Simulation summary

compound, symmetry, system, theory, density of electronic states g(E) within roughly 0.2 eV on either side of the Fermi level [states/eV per atom]
tetragonal ZrAgGe, "I4/mmm, #139", in the ZrCuGe lattice, r²SCAN, 0.237